With r2SCAN meta-GGA, we obtain for C on Si's site next to N on Si's site in diamond cubic Si in Fd-3m (charge 0, C3v symmetry, local vibrational mode: the highest of 2, 2-fold degenerate) a harmonic isotope shift ν(¹³C) − ν(¹²C) for substitution of the defect C atom of -23.0 1/cm.